Simulation summary

Within r²SCAN and PBEsol+U, monoclinic ZrV₂Se₄ (zirconium vanadium selenide) (Cm) (remark: signs depend on the cell's orientation) is found to have a d11 of 0.1 pC/N, a d12 of -1.4 pC/N, a d13 of 0.8 pC/N, a d15 of -3.7 pC/N, a d24 of -0.9 pC/N and a d26 of 2.5 pC/N.
Within r²SCAN, breyite (calcium metasilicate) (remark: without LO-TO splitting) is found to have a highest optical phonon frequency at Γ of 1055 cm⁻¹.